Computed values

* HfZr2Ta3N6 (space group P3m1), Ru_{Ta} defect (site 1 of 3), sublattice concentration 1/12: r²SCAN density of states within about 0.4 eV of the Fermi energy 0.289 states/eV per atom
* Sc5As4Se (space group Immm), neutral O interstitial, 30-atom cell: r2SCAN+D3(BJ) density of states within about 0.4 eV of the Fermi energy 0.139 states/eV per atom